Computed values

## reaction Ir(cod)Cp(g) + 1/4 CH3OH(g) → Ir(s) + cod(g) + CpH(g) + 1/4 CO(g), cod: 1,5-cyclooctadiene
ωB97M(2) with measured sublimation enthalpies results
remark: the same calculation in ωB97M-V missed its lab check
heat of reaction at 298 K (ΔH): 1.27 eV